Calculated properties

In3N6ScY2 (C2) ([001] axis strained by +2.4%, remaining dimensions unchanged) was studied in DFT (r2SCAN), where its mean distance to the nearest neighbour equals 2.326 Å, its shortest distance from N to its first shell of neighbours equals 2.295 Å and its longest distance from N to its first shell of neighbours equals 2.503 Å.
AuSn2 (Fm-3m) (using the AuGa2 cell parameters) was studied in DFT (LDA), where its mean distance to the nearest neighbour equals 2.610 Å and its mean distance from the Sn site to its 4 nearest neighbours equals 2.610 Å.
Ti3NbCo8 (R3m) (+3% biaxial strain in the (11-20) plane) was studied in DFT (PBEsol) (remark: doubtful), where its mean distance to the nearest neighbour equals 2.442 Å and its shortest distance from Nb to its first shell of neighbours equals 2.697 Å.
Within DFT (PBE), Fe2NNiO (I4mm) (-2.4% biaxial (100) strain at constant perpendicular cell length) is found to have a mean distance to the nearest neighbour of 1.906 Å, a shortest distance from Fe to its first shell of neighbours of 1.957 Å and a longest distance from Fe to its first shell of neighbours of 2.063 Å.
LiZn2O3 (C2/c) (on the lattice of LiMn2O3) was studied in DFT (PBEsol), where its mean distance to the nearest neighbour equals 1.998 Å and its mean distance from the Zn site to its first shell of neighbours equals 2.030 Å.
Within DFT (PBEsol), Eu3F2In2O5 (I4/mmm) (using the Ba3In2O5F2 cell parameters) is found to have a mean distance to the nearest neighbour of 2.298 Å and a mean distance from the Eu site to its first shell of neighbours of 2.879 Å.
Within DFT (PBEsol), zinc-blende GaP (F-43m) (+4.5% shear strain between [110] and [001]) is found to have a mean distance to the nearest neighbour of 2.333 Å, a shortest distance from Ga to its first shell of neighbours of 2.333 Å and a longest distance from Ga to its first shell of neighbours of 2.376 Å.
Within DFT (PBE), Pt2Ru3 (I4/mmm) (using the Pt2Ni3 cell parameters) is found to have a mean distance to the nearest neighbour of 2.580 Å and a mean distance from the Ru site to its 12 nearest neighbours of 2.617 Å.
A two-dimensional crystal of GaLiSSe was studied in DFT (PBEsol), where its mean distance to the nearest neighbour equals 2.402 Å, its height between the outermost atoms equals 4.132 Å, its lattice constant a equals 3.651 Å and its mean distance from the Li site to its 4 nearest neighbours equals 2.425 Å.
Al2In4P3Sb3 (P3m1) ([0001] axis strained by +2.25%, remaining dimensions unchanged) was studied in DFT (PBEsol), where its mean distance to the nearest neighbour equals 2.587 Å, its shortest distance from P to its first shell of neighbours equals 2.387 Å and its longest distance from P to its first shell of neighbours equals 2.616 Å.
Within DFT (PBE), NiPRe (P-62m) (using the MnNiP cell parameters) is found to have a mean distance to the nearest neighbour of 2.290 Å and a mean distance from the Re site to its 11 nearest neighbours of 2.584 Å.
A two-dimensional crystal of Bi2GeTe4 (+0.8% in-plane uniaxial strain perpendicular to the shortest lattice vector) was studied in DFT (PBE), where its mean distance to the nearest neighbour equals 3.048 Å, its height between the outermost atoms equals 11.03 Å, its shortest distance from Ge to its first shell of neighbours equals 3.024 Å, its longest distance from Ge to its first shell of neighbours equals 3.032 Å and its transverse strain in the plane equals -0.174 %.